First-principles data

1. Nb2SnC MAX phase (space group P63/mmc, hexagonal): r2SCAN+rVV10 volume 15.8 Å^3/atom
2. Ga2ZrBr6 (space group P21/c): r2SCAN+rVV10 magnetic moment 0.00 Bohr magnetons per atom
3. orthorhombic BeHCl (space group C2221, orthorhombic): r2SCAN+rVV10 magnetic moment 0.00 Bohr magnetons per atom
4. cubic Ca2PdHg (space group Fm-3m, cubic): PBE volume 24.7 Å^3/atom